{"formula": "Al3Y4Zn", "sg": "#123", "xc": "DFT-r2SCAN", "bulk resistivity times mean free path along the axis where the product is largest [×10⁻¹⁶ Ω m²]": 27.9}